HSE06+D3 predicts that a two-dimensional crystal of BiSeBr (space group #156) (4 layers) (remark: doubtful) has an electron affinity of 4.42 eV.
HSE06 hybrid DFT predicts that Zr2PdGe2 (1 0 0) (space group #127) (6.6 Å film) has a calculated band gap of 0.00 eV.
r²SCAN+rVV10 gives Sb replacing Te (SbTe) in a sheet of WSTe (1 in 12) (remark: doubtful) a work function of 5.13 eV.
HSEsol predicts that Ca3N2 (11-20) (space group #164) (7.7 Å film) has an ionization energy of 3.18 eV.